Computed values

crystal, system, method, remark, reaction energy ΔE for host + Ag(s) → Ag-substituted host + Ti(s) [eV], ΔE_seg (this site minus the equivalent site at 4.6 Å depth) [eV]
Si/Ti-terminated (131) surface of C54-type TiSi2 containing one Ag-on-Ti point defect 2.8 Å deep, axes a < b < c, r²SCAN+rVV10 on rescaled rev-vdW-DF2 geometries, the same calculation in rev-vdW-DF2 missed its lab check on pure metals, 3.54, 0.26